First-principles data

Cu2FePd3 (space group P4/mmm) by r2SCAN meta-GGA → Fe-site Vzz 1.89 ×10²¹ V/m², Fe quadrupolar asymmetry parameter ηQ 0.00, Cu-site Vzz 1.00 ×10²¹ V/m², Cu quadrupolar asymmetry parameter ηQ 0.00, magnitude of e²qQ/h at the Cu site 5.33 MHz, Cu NQR frequency ν_NQR (highest line) 2.67 MHz
Al2Rh3Sr (space group P6/mmm) by r2SCAN meta-GGA → Al-site Vzz -2.77 ×10²¹ V/m², Al quadrupolar asymmetry parameter ηQ 0.00, magnitude of e²qQ/h at the Al site 9.83 MHz, Al NQR frequency ν_NQR (highest line) 2.95 MHz
Ir3Mg2Sn (space group R-3m) by r2SCAN meta-GGA → Mg-site Vzz -0.48 ×10²¹ V/m², Mg quadrupolar asymmetry parameter ηQ 0.00, magnitude of e²qQ/h at the Mg site 2.29 MHz, Mg NQR frequency ν_NQR (highest line) 0.688 MHz, Sn-site Vzz -21.8 ×10²¹ V/m², Sn quadrupolar asymmetry parameter ηQ 0.00
CaIrZn3 (space group Cmcm) by r2SCAN meta-GGA → Ca-site Vzz -3.85 ×10²¹ V/m², Ca quadrupolar asymmetry parameter ηQ 0.11, magnitude of e²qQ/h at the Ca site 3.80 MHz, Ca NQR frequency ν_NQR (highest line) 0.812 MHz
(NH4)3KCu2Cl8·4H2O (space group P-4) by r²SCAN+U+rVV10 → K-site Vzz 0.044 ×10²¹ V/m², K quadrupolar asymmetry parameter ηQ 0.00, magnitude of e²qQ/h at the K site 0.064 MHz, K NQR frequency ν_NQR (highest line) 0.032 MHz, Cu-site Vzz -16.1 ×10²¹ V/m², Cu quadrupolar asymmetry parameter ηQ 0.18
ordered Co3Ge0.5Si0.5 (space group P4/mmm) by r2SCAN meta-GGA → Ge-site Vzz 0.18 ×10²¹ V/m², Ge quadrupolar asymmetry parameter ηQ 0.00, magnitude of e²qQ/h at the Ge site 0.839 MHz, Ge NQR frequency ν_NQR (highest line) 0.140 MHz, Si-site Vzz 0.00 ×10²¹ V/m²
Rb3Se3TaTe (space group R3m) by r²SCAN+rVV10 → Rb-site Vzz -4.65 ×10²¹ V/m², Rb quadrupolar asymmetry parameter ηQ 0.19, magnitude of e²qQ/h at the Rb site 15.0 MHz, Rb NQR frequency ν_NQR (highest line) 7.55 MHz, Ta-site Vzz 3.46 ×10²¹ V/m², Ta quadrupolar asymmetry parameter ηQ 0.00
Pt4Rh (space group R-3m) by r2SCAN meta-GGA → Rh-site Vzz 1.17 ×10²¹ V/m², Rh quadrupolar asymmetry parameter ηQ 0.00
C12H17N4O6P (space group Pmn2_1) by r²SCAN+rVV10 → P-site Vzz -1.49 ×10²¹ V/m², P quadrupolar asymmetry parameter ηQ 0.66
BaCu2O2 (space group I4_1/amd) by r2SCAN meta-GGA → Ba-site Vzz -8.49 ×10²¹ V/m², Ba quadrupolar asymmetry parameter ηQ 0.00, magnitude of e²qQ/h at the Ba site 48.5 MHz, Ba NQR frequency ν_NQR (highest line) 24.2 MHz, Cu-site Vzz -9.89 ×10²¹ V/m², Cu quadrupolar asymmetry parameter ηQ 0.52
Ca4Ga12Ir (space group Im-3m) by r2SCAN meta-GGA → Ca-site Vzz 1.61 ×10²¹ V/m², Ca quadrupolar asymmetry parameter ηQ 0.00, magnitude of e²qQ/h at the Ca site 1.58 MHz, Ca NQR frequency ν_NQR (highest line) 0.339 MHz, Ir-site Vzz 0.00 ×10²¹ V/m²
Y5Si3H (space group P63/mcm) by r2SCAN meta-GGA → Si-site Vzz 2.78 ×10²¹ V/m², Si quadrupolar asymmetry parameter ηQ 0.12, H-site Vzz 0.07 ×10²¹ V/m², H quadrupolar asymmetry parameter ηQ 0.00, magnitude of e²qQ/h at the H site 0.0048 MHz, H NQR frequency ν_NQR (highest line) 0.0036 MHz
Hf2InO12P3 (space group R-3c) by r2SCAN meta-GGA → In-site Vzz -4.73 ×10²¹ V/m², In quadrupolar asymmetry parameter ηQ 0.00, magnitude of e²qQ/h at the In site 88.4 MHz, In NQR frequency ν_NQR (highest line) 14.7 MHz, Hf-site Vzz -5.35 ×10²¹ V/m², Hf quadrupolar asymmetry parameter ηQ 0.00
Co2FeLa2 (space group Immm) by r2SCAN meta-GGA → Co-site Vzz -2.30 ×10²¹ V/m², Co quadrupolar asymmetry parameter ηQ 0.12, magnitude of e²qQ/h at the Co site 23.4 MHz, Co NQR frequency ν_NQR (highest line) 5.00 MHz
Au2BaSnZn (space group I-4m2) by r2SCAN meta-GGA → Ba-site Vzz 4.60 ×10²¹ V/m², Ba quadrupolar asymmetry parameter ηQ 0.00, magnitude of e²qQ/h at the Ba site 26.2 MHz, Ba NQR frequency ν_NQR (highest line) 13.1 MHz, Zn-site Vzz 3.11 ×10²¹ V/m², Zn quadrupolar asymmetry parameter ηQ 0.00
AuCuTa2 (space group P4mm) by r2SCAN meta-GGA → Cu-site Vzz -0.85 ×10²¹ V/m², Cu quadrupolar asymmetry parameter ηQ 0.00, magnitude of e²qQ/h at the Cu site 4.50 MHz, Cu NQR frequency ν_NQR (highest line) 2.25 MHz
Bi3O7Rh (space group C222_1) by r2SCAN meta-GGA → Rh-site Vzz 8.82 ×10²¹ V/m², Rh quadrupolar asymmetry parameter ηQ 0.64
Ga2GeNi9 (space group P4/mmm) by r2SCAN meta-GGA → Ga-site Vzz -0.03 ×10²¹ V/m², Ge-site Vzz 0.26 ×10²¹ V/m², Ge quadrupolar asymmetry parameter ηQ 0.00, magnitude of e²qQ/h at the Ge site 1.25 MHz, Ge NQR frequency ν_NQR (highest line) 0.208 MHz
Zn3GaAlSe6 (space group R3) by r2SCAN meta-GGA → Zn-site Vzz -3.94 ×10²¹ V/m², Zn quadrupolar asymmetry parameter ηQ 0.43, magnitude of e²qQ/h at the Zn site 11.6 MHz, Zn NQR frequency ν_NQR (highest line) 3.37 MHz, Ga-site Vzz 1.44 ×10²¹ V/m², Ga quadrupolar asymmetry parameter ηQ 0.00
Cl6In2ScTl (space group R-3) by r²SCAN+rVV10 → In-site Vzz -3.59 ×10²¹ V/m², In quadrupolar asymmetry parameter ηQ 0.00, magnitude of e²qQ/h at the In site 67.0 MHz, In NQR frequency ν_NQR (highest line) 11.2 MHz, Cl-site Vzz 3.87 ×10²¹ V/m², Cl quadrupolar asymmetry parameter ηQ 0.99
Cs2Np3O8(SeO3)2 (space group P-1) by r²SCAN+U → Cs-site Vzz -6.62 ×10²¹ V/m², Cs quadrupolar asymmetry parameter ηQ 0.66, magnitude of e²qQ/h at the Cs site 0.549 MHz, Cs NQR frequency ν_NQR (highest line) 0.112 MHz, Se-site Vzz -35.4 ×10²¹ V/m², Se quadrupolar asymmetry parameter ηQ 0.11
Ag2CdGeSeTe3 (space group Cm) by r²SCAN+rVV10 → Ag-site Vzz -3.55 ×10²¹ V/m², Ag quadrupolar asymmetry parameter ηQ 0.52, Cd-site Vzz 5.28 ×10²¹ V/m², Cd quadrupolar asymmetry parameter ηQ 0.09, Ge-site Vzz -0.71 ×10²¹ V/m², Ge quadrupolar asymmetry parameter ηQ 0.35
AlGaY (space group C2/m) by r2SCAN meta-GGA → Al-site Vzz 1.27 ×10²¹ V/m², Al quadrupolar asymmetry parameter ηQ 0.17, magnitude of e²qQ/h at the Al site 4.52 MHz, Al NQR frequency ν_NQR (highest line) 1.35 MHz
Ti3VZn2 (space group Cmmm) by r2SCAN meta-GGA → V-site Vzz 2.01 ×10²¹ V/m², V quadrupolar asymmetry parameter ηQ 0.01, magnitude of e²qQ/h at the V site 2.53 MHz, V NQR frequency ν_NQR (highest line) 0.542 MHz